| formula | symmetry | theory | remark | result |
|---|---|---|---|---|
| LaY2HfO | P4/mmm | SevenNet-0 (machine-learned potential) | doubtful: it relaxed to a cell whose proportions differ from the given one's by over 8%; without LO-TO splitting | ω_max(Γ) 154 cm^-1 |
| Ag3Tl2BiO6 | C2/m | r2SCAN | doubtful: the cell and its end members may not have kept one structure | enthalpy of mixing ΔH_mix from the R-3m end members AgTlO2 and AgBiO2 -25.40 meV per atom |
| AuAs | Cmcm | PBEsol | - | mass density 10.65 g/cm³; nearest-neighbor distance averaged over all atoms 2.606 Å; a 4.701 Å; b-axis lattice constant 7.722 Å; cell length c 4.669 Å; mean distance between the arsenic site and the 5 closest atoms 2.632 Å |
| LaNi2Si | R-3m | rVV10 | - | E_form -0.62 eV per atom |